Computed values

Q: What does PET-OMat-S (machine-learned potential) give for ordered In₀.₇₅Ga₀.₂₅Sb₀.₂₅As₀.₇₅ (space group R3m)?
A: The lowest zone-center optical phonon frequency (negative if imaginary) is 33.62 cm⁻¹.

Q: What does DFT (PBEsol) give for the W-Co-Ir compound WCoIr (space group Imm2)?
A: The cell volume per atom is 13 A^3/atom.

Q: What does DFT (PBEsol) give for MgAl₂Si₂ (magnesium aluminum silicide) (space group P3̄m1)?
A: The DOS within ~0.2 eV of EF is 0.189 states/eV per atom, the polarization-averaged intraband plasma energy is 2.973 eV, the ab-plane unscreened plasma frequency is 3.079 eV, the c-axis unscreened plasma energy is 2.747 eV, the ⟨ρλ⟩ (orientational average) is 33.65 10⁻¹⁶ Ω m² and the ab-plane ρ × λ is 32.39 10⁻¹⁶ Ω m².

Task: estimate the hybrid DFT (HSE06) result for CNb₂Sb (space group P6₃/mmc) (lattice fixed to that of Hf₂CSb).
Answer: calculated energy gap 0.0 eV

Q: What does MACE-MPA-0 (machine-learned potential) give for silicon monotelluride (space group Cmc2₁) (remark: doubtful: it includes the strain energy of another functional's geometry)?
A: The E_f is 0.0 eV per atom.

Q: What does DFT (r2SCAN) give for the La-Fe-Ga compound LaFeGa₅ (space group P4/mmm) (lattice fixed to that of ScFeGa₅)?
A: The mean nearest-neighbour distance is 2.535 Å and the mean distance between the lanthanum site and the 12 closest atoms is 2.916 Å.

Task: estimate the r2SCAN+SOC result for the Nb-Mo-Ru-Pt compound NbMoRuPt (space group Pmmm).
Answer: cell volume per atom 15 A^3/atom

Q: What does HSE12s give for MgScInAl (space group Pmmm)?
A: The isotropic aggregate VS is 3.542 km/s and the Debye temperature derived from elastic moduli is 426.1 K.

Task: estimate the MACE-MPA-0 (machine-learned potential) result for Mo₃PtSe₈ (molybdenum platinum selenide) (space group R3̄).
Answer: B0 112 GPa

Q: What does DFT (r2SCAN) give for Ti2Cr (space group Cmcm) (-0.5% biaxial strain in the (001) plane)?
A: The lowest zone-center optical phonon frequency (negative if imaginary) is 118.1 cm⁻¹.

Task: estimate the hybrid DFT (HSE06) result for the Na-Pd compound NaPd₂ (space group Fd3̄m).
Answer: DOS within ~0.2 eV of EF 0.415 states/eV per atom, G_Hill 41.00 GPa, Hill-averaged Young's modulus 105.6 GPa, C11 126.9 GPa, C12 61.03 GPa and C44 47.46 GPa

Q: What does DFT (PBEsol) give for LiTiPdAl (space group F-43m)?
A: The harmonic average of the effective mass of holes over crystal directions is 1.182 mₑ, the G_Hill is 77.41 GPa, the Hill-averaged Young's modulus is 192.8 GPa, the C11 is 184.5 GPa and the C12 is 97.05 GPa.

Q: What does hybrid DFT (HSE06) give for zircon-type hafnium silicate?
A: The calculated energy gap is 7.2 eV.
When HfSiO4 (amorphous) is measured, the band gap is 6.0 eV.

Q: What does CAM-B3LYP give for trirutile Bi₂MgO₆?
A: The calculated lowest direct band-gap energy E_dir is 4.007 eV.
In the lab, it shows an optical gap of 1.8 eV (diffuse reflectance).

Task: estimate the DFT-LDA result for NiAs-type scandium monotelluride (space group P6₃/mmc).
Answer: lowest zone-center optical phonon frequency (negative if imaginary) 124.8 cm⁻¹

Task: estimate the DFT (r2SCAN) result for As₂BaO₈Zr (space group P3̄m1).
Answer: cell volume per atom 16 A^3/atom